DFT results

LAK gives Ta2VN3 (P-6, hexagonal) (-1.5% biaxial strain in the (0001) plane) (remark: doubtful) an average DOS within approximately ±0.2 eV of the Fermi level of 0.154 states/eV per atom.
PET-MAD-S 1.6 (machine-learned potential) gives Sc3AlN4 (P21/m) (-1.2% biaxial strain in the (001) plane) an energy relative to the unstrained structure of 5.028 meV/atom and an average of the two in-plane principal stresses (tension taken as positive) of -6.504 GPa.